Q: What does WC give for K3AgCl4 in Cmmm (remark: doubtful)?
A: The harmonic mean of the directional hole effective masses is 4.225 m_0.

Q: What does TASK give for GaAlSb2 in P2/m?
A: The harmonic mean of the directional hole effective masses is 0.177 m_0.

Q: What does TASK give for BeSiAs2 in Pna21?
A: The harmonic mean of the directional hole effective masses is 0.309 m_0.

Q: What does r²SCAN give for MgTiAuLi in F-43m?
A: The harmonic mean of the directional hole effective masses is 1.476 m_0.

Task: estimate the r²SCAN result for Be3CdSeTe3 in R3m.
Answer: harmonic mean of the directional hole effective masses 0.386 m_0

Q: What does DFT-LDA give for CaZnO2 in Pnma (remark: doubtful)?
A: The harmonic mean of the directional hole effective masses is 1.299 m_0.

Task: estimate the GGA-PBEsol result for Ga2AlIn2N5 in R3m.
Answer: harmonic mean of the directional hole effective masses 0.272 m_0, G_VRH 75.02 GPa, polycrystalline Young's modulus (Hill) 195.1 GPa, stiffness matrix element C11 279.1 GPa and stiffness matrix element C12 103.7 GPa

Task: estimate the r²SCAN result for InGaAlP3 in Cmc2_1.
Answer: harmonic mean of the directional hole effective masses 0.349 m_0

Task: estimate the BEEF-vdW result for NaAlSe2 in R-3m.
Answer: harmonic mean of the directional hole effective masses 0.570 m_0, G_VRH 31.50 GPa, polycrystalline Young's modulus (Hill) 77.53 GPa, stiffness matrix element C11 105.1 GPa and stiffness matrix element C12 32.64 GPa

Q: What does optB88-vdW give for KTlZn2F6 in Fm-3m (remark: doubtful)?
A: The harmonic mean of the directional hole effective masses is 1.488 m_0.

Task: estimate the r²SCAN result for RbTlSe in R3m.
Answer: harmonic mean of the directional hole effective masses 0.939 m_0

Q: What does r²SCAN give for LaTaN2O in Pmc2_1 (remark: doubtful)?
A: The harmonic mean of the directional hole effective masses is 1.421 m_0.

Q: What does DFT-LDA give for Cs2Al2As2S in C2/m?
A: The harmonic mean of the directional hole effective masses is 0.478 m_0.

Q: What does GGA-PBEsol give for ZnCN2 in R-3m (remark: doubtful)?
A: The harmonic mean of the directional hole effective masses is 0.864 m_0.

Q: What does r²SCAN+D4 give for ZnIn2Se4 in R3m?
A: The harmonic mean of the directional hole effective masses is 0.229 m_0.

Task: estimate the GGA-PBEsol result for GeSSe in I2_12_12_1 (remark: doubtful).
Answer: harmonic mean of the directional hole effective masses 0.481 m_0

Task: estimate the optB88-vdW result for ScBiSe3 in P2_1/m.
Answer: harmonic mean of the directional hole effective masses 0.517 m_0

Q: What does r²SCAN give for CsKLi2Se2 in P4mm?
A: The harmonic mean of the directional hole effective masses is 0.977 m_0.

Q: What does SCAN give for BaCa2Bi2 in P-3m1?
A: The harmonic mean of the directional hole effective masses is 0.373 m_0.

Task: estimate the r²SCAN result for CsLiSnBr6 in P312 (remark: doubtful).
Answer: harmonic mean of the directional hole effective masses 4.236 m_0

Q: What does WC give for Cd2Zn2Se3Te in Pm?
A: The harmonic mean of the directional hole effective masses is 0.167 m_0.

Task: estimate the HSE12s result for BaSe3 in Cmcm.
Answer: harmonic mean of the directional hole effective masses 0.648 m_0

Q: What does r²SCAN give for BaSiF6 in R-3 (remark: doubtful)?
A: The harmonic mean of the directional hole effective masses is 3.185 m_0.

Task: estimate the r²SCAN result for Rh4As4SO3 in Cm.
Answer: harmonic mean of the directional hole effective masses 0.675 m_0